First-principles data

Compound	Symmetry	System	Functional	Remark	Result	observed
O8Sn3V	Immm, #71	-	PBEsol	-	net moment 0.08 μB/atom	-
AlInTe2	-	freestanding sheet	HSE06@PBE	doubtful	electron affinity 3.28 eV	-
monoclinic tungsten diphosphide	-	-	PBE	-	density of states within about 0.2 eV of the Fermi level 0.266 states/eV per atom	-
wurtzite InN	P63mc	(10-10) surface, 9.2 Å film	LDA	-	ionization energy 5.35 eV	-
Hf2N2O	C2/m, #12	(100) facet, 17.8 Å film	PBEsol	-	surface energy 1.74 J/m2	-
CdS2Zn	-	thin (11-20)-oriented layer, about 8 Å thick (on the ordered crystal's own axes), with Te for the outermost S	PBEsol	-	mean distance to the nearest neighbour 2.372 Å; height between the outermost atoms 7.430 Å; distance from a replaced site to the nearest atom of the rest of the film 2.559 Å	-
AlBP2	P-4m2, #115	-	PBEsol	-	hole mass (harmonic mean over directions) 0.314 m_e	-
4H-tin disulfide	-	freestanding sheet, 2 layers	r2SCAN+D3(BJ)	-	cleavage energy 0.30 J/m2	-
wurtzite CuCl	P63mc	(10-10) surface, 13.2 Å film	LDA+U	doubtful: it includes the strain energy of another functional's geometry	surface energy 0.38 J/m2	-
AgI4In	P2/m, #10	neutral I vacancy defect (next to 1 Ag and 2 In), 24-atom cell	PBE+D3(BJ)	-	mean outward shift of the defect site's first shell of neighbours 0.271 Å; largest shift of a host atom 0.309 Å	-
stishovite (silica)	-	(001) facet, 5.4 Å film	LDA	-	electron affinity 3.91 eV	SiO2 (phase not stated): electron affinity 0.9 eV
GeSiO4	C2221	neutral Si interstitial, 24-atom cell, from the pure elements	PET-MAD-S 1.6 (machine-learned potential)	-	defect formation energy 3.20 eV	-